* Hf3As2S3 (P-62m): LDA (remark: doubtful: it includes the strain energy of another functional's geometry) E<sub>f</sub> -1.21 eV atom⁻¹